Computed values

Crystal & Space group & Functional & DOS near EF (about ±0.4 eV) [states/eV per atom] \\
\hline
trigonal GeSi3C3Sn & No. 156 & RPBE & 0.113 \\